Q: What does ωB97X-D3(BJ) give for gaseous SiF3(hfac)⁻ (doublet, anion of: trifluoro(hexafluoroacetylacetonato)silane)?
A: The Hirshfeld charge on the Si atom is 0.54 e, the least positive Hirshfeld charge on one lone F on the central Si is -0.29 e, the most positive Hirshfeld charge on one lone F on the central Si is -0.24 e, the Hirshfeld charge on the hexafluoroacetylacetonato ligand is -0.77 e, the Hirshfeld spin population on the Si atom is 0.02 and the Hirshfeld spin population on each lone F on the central Si is 0.

Q: What does ωB97X-D3(BJ) give for gaseous Si(CF3)2 (name: bis(trifluoromethyl)silicon)?
A: The Hirshfeld charge on the Si atom is 0.32 e and the Hirshfeld charge on each trifluoromethyl ligand is -0.16 e.